[ωB97X-D3(BJ)] gaseous Ru(NH2)(hfac)(CO)2⁻, doublet, anion of: amidodicarbonyl(hexafluoroacetylacetonato)ruthenium: Hirshfeld spin density on the amido ligand = 0.07, Hirshfeld spin population of the hexafluoroacetylacetonate ligand = 0.07, minimum stockholder (Hirshfeld) spin population summed over C and O of one carbonyl ligand = -0.02, maximum Hirshfeld spin population on a single CO ligand = -0.01